formula; symmetry; case; theory; result
tetragonal SrCu2GeSi; I4mm, no. 107; -; r2SCAN; (ρλ)_c 10.32 10⁻¹⁶ Ω m²
hexagonal Y-Ni-Zn compound YNi2Zn3; P6/mmm, no. 191; -; r2SCAN; (ρλ)_c 6.561 10⁻¹⁶ Ω m²
BaAg2InSn; I-4m2; -; r2SCAN; (ρλ)_c 26.36 10⁻¹⁶ Ω m²
tetragonal lanthanum cobalt copper carbide (La2CoCuC); P4/mmm, no. 123; -; r2SCAN; (ρλ)_c 12.88 10⁻¹⁶ Ω m²
tetragonal Ti-Pt-Cu compound TiPtCu; P4/nmm, no. 129; with the lattice vectors of TiPtAu; PBEsol; (ρλ)_c 24.00 10⁻¹⁶ Ω m²
tetragonal Al-Sc-Sn compound Al2ScSn; P4/mmm, no. 123; -; r2SCAN; (ρλ)_c 8.129 10⁻¹⁶ Ω m²
Sc3Au2Cu; P4/mmm; -; r2SCAN; (ρλ)_c 14.40 10⁻¹⁶ Ω m²
AlB2-type MgB2; -; -; r2SCAN; (ρλ)_c 10.76 10⁻¹⁶ Ω m²
tetragonal strontium platinum indium silicide (Sr2Pt2InSi); P4mm, no. 99; -; r2SCAN; (ρλ)_c 29.36 10⁻¹⁶ Ω m²
tetragonal La-Ru-Al compound LaRu2Al2; I4/mmm, no. 139; -; PBEsol; (ρλ)_c 9.481 10⁻¹⁶ Ω m²
hexagonal yttrium cobalt boride (YCo3B2); P6/mmm, no. 191; -; r2SCAN; (ρλ)_c 4.615 10⁻¹⁶ Ω m²
trigonal tungsten titanium carbide (WTiC); P-3m1, no. 164; with the lattice vectors of WMoC; r2SCAN; (ρλ)_c 23.27 10⁻¹⁶ Ω m²
hexagonal titanium sulfide (Ti2S); P6_3/mmc, no. 194; -; PBEsol; (ρλ)_c 28.36 10⁻¹⁶ Ω m²
rhombohedral Ag; R-3m, no. 166; -; r2SCAN; (ρλ)_c 8.825 10⁻¹⁶ Ω m²
tetragonal palladium silicide (Pd2Si); P4/nmm, no. 129; -; r2SCAN; "(ρλ)_c 36.14 10⁻¹⁶ Ω m²; energy relative to the P-62m phase 63.05 meV atom⁻¹"
YAgSi; P63mc; on the lattice of YAgGe; r2SCAN; (ρλ)_c 181.3 10⁻¹⁶ Ω m²
BaAuZn2Ga; I4mm; -; r2SCAN; (ρλ)_c 24.39 10⁻¹⁶ Ω m²
hexagonal Ni-In-Ag compound Ni3In2Ag; P6/mmm, no. 191; -; r2SCAN; (ρλ)_c 6.925 10⁻¹⁶ Ω m²
Y3Ru2Ni; P4/mmm; -; r2SCAN; (ρλ)_c 12.45 10⁻¹⁶ Ω m²
tetragonal VNb2CN2; I4/mmm, no. 139; with the lattice vectors of TiNb2CN2; PBEsol; (ρλ)_c 12.93 10⁻¹⁶ Ω m²
tetragonal Cu-Ga-Al compound Cu3Ga2Al; P4/mmm, no. 123; with the lattice vectors of Ni3Ga2Al; r2SCAN; (ρλ)_c 8.953 10⁻¹⁶ Ω m²
tetragonal Co-Ga compound CoGa2; P4/mmm, no. 123; -; r2SCAN; (ρλ)_c 16.20 10⁻¹⁶ Ω m²
CdSc2ZrO; P4/mmm; -; r2SCAN; (ρλ)_c 13.38 10⁻¹⁶ Ω m²
tetragonal Hf-Ga-Al compound HfGaAl; P4/nmm, no. 129; -; PBEsol; "(ρλ)_c 13.45 10⁻¹⁶ Ω m²; Hill-averaged Poisson ratio 0.305; polycrystalline longitudinal sound velocity 4.630 km s⁻¹; polycrystalline transverse sound velocity 2.454 km s⁻¹; Debye temperature from elastic constants 316.8 K"